Computed values

r²SCAN run on Sc2Mo3Si4(100) surface (space group Pnma), a half layer of Sc termination above Si, Mo3Si2, Si, Si, Mo3Si2, Si, 4 Sc and Si finished: direction-averaged surface stress (tensile positive) = 2.4 N/m
r²SCAN run on U3Si2C2(101) surface (space group I4/mmm), a half layer of U termination above U and C finished: direction-averaged surface stress (tensile positive) = -1.4 N/m
r²SCAN run on LaAu2Si2 (space group I4/mmm), (103) surface, ending in Au over Si finished: direction-averaged surface stress (tensile positive) = 1.1 N/m
r²SCAN run on Ca2MnNbO6(010) surface (space group P21/c), 2 O termination above Ca finished: direction-averaged surface stress (tensile positive) = 0.1 N/m
r²SCAN run on Bi12SnO20(100) surface (space group I23), 2 O termination above 2 O and 4 Bi finished: direction-averaged surface stress (tensile positive) = -0.6 N/m
r²SCAN run on Cd2ZnS3(100) surface (space group Imm2), Cd2ZnS3 termination above Cd2ZnS3 finished: direction-averaged surface stress (tensile positive) = 0.2 N/m
r2SCAN+rVV10 run on β-KBiSe2(10-14) surface, Se termination above KBi finished: direction-averaged surface stress (tensile positive) = 0.2 N/m
r2SCAN+rVV10 run on In2Te(10-10) surface (space group P-3m1), In termination above Te finished: direction-averaged surface stress (tensile positive) = 0.3 N/m
r²SCAN run on LuNiGa4 (space group Cmcm), (100) surface, ending in LuNiGa4 over LuNiGa4 finished: direction-averaged surface stress (tensile positive) = 2.5 N/m
r²SCAN run on Na2TeO3(011) surface (space group P21/c), O termination above Te finished: direction-averaged surface stress (tensile positive) = 0.5 N/m
r²SCAN run on Co8RuS8 (space group Fm-3m), (110) surface, ending in half a plane of Co4S4 over Co4RuS4 and Co4S4 finished: direction-averaged surface stress (tensile positive) = -0.4 N/m
r²SCAN run on VWMo2(111) surface (space group Fm-3m), a half layer of V termination above Mo finished: direction-averaged surface stress (tensile positive) = 1.9 N/m